First-principles data

DFT-r2SCAN run on Y2Pt5B (Cm) finished: Fermi-level density of states g(EF) in the presence of SOC = 0.23 per eV per atom, cohesive energy including spin-orbit coupling = 6.00 eV per atom
r2SCAN+rVV10 run on KCmSiS4 (P21) finished: formation enthalpy = -1.61 eV per atom
DFT-r2SCAN run on monoclinic yttrium oxytungstate finished: average net Bader charge per Y atom = 2.28 e, average net Bader charge per W atom = 3.12 e, average net Bader charge per O atom = -1.28 e
DFT-r2SCAN run on half-Heusler MnIrSb finished: net magnetic moment μ = 1.15 μ_B/atom [experiment: saturation moment per atom 1.27 μB (C1_b half-Heusler)]
DFT-r2SCAN run on Sr2Rh3Pt (R-3m) finished: net magnetic moment μ = 0.03 μ_B/atom
DFT-r2SCAN run on SrPdGa2Ge (Cmcm) finished: calculated electronic band gap = 0.00 eV
DFT-r2SCAN run on Ba3Y2Cu2PtO10 (C2/m) finished: band gap pressure coefficient = 2.0 meV/GPa, calculated V(dE_g/dV) = -0.23 eV, calculated slope of the minimum direct gap vs. ln(V/V0) = -0.05 eV, fractional change in magnetic moment per fractional change in volume = 0.06, bulk modulus B = 114 GPa
r2SCAN+U run on TlInUCl6 (P-31c) finished: calculated electronic band gap = 1.48 eV
r2SCAN+rVV10 run on La6GeAs2Te3 (C2/m) finished: nearest-neighbour La–Ge distance = 3.04 Å, nearest-neighbour La–As distance = 3.05 Å, nearest-neighbour La–Te distance = 3.28 Å
DFT-r2SCAN run on TaNiPd6 (I4/mmm) finished: reflectivity (450 nm) = 60 %, reflectivity (550 nm) = 65 %, reflectivity (633 nm) = 68 %, reflectivity (650 nm) = 67 %
DFT-r2SCAN run on Ca11GaP9 (Iba2) finished: mean Ca Bader volume = 14.2 Å^3, mean Ga Bader volume = 15.7 Å^3, mean P Bader volume = 34.2 Å^3
r2SCAN+rVV10 shifted to the HSE06 gap run on Cs3NdAc2Te6 (C2/m) finished: refractive index n for 589 nm light polarised normal to (001) = 2.48, n (E ∥ b, λ = 589 nm) = 2.65, refractive index na at 589 nm = 2.65